Within r²SCAN, Y4GaSnN in Cmcm is found to have a C_abs/V of a small sphere in water (400–700 nm) of 19 μm²/μm³ and a C_abs/V of a small sphere in water (700–1350 nm) of 5.1 μm²/μm³.

Within r²SCAN, Pt2Cu5B in Pbam is found to have a C_abs/V of a small sphere in water (400–700 nm) of 21 μm²/μm³ and a C_abs/V of a small sphere in water (700–1350 nm) of 4.7 μm²/μm³.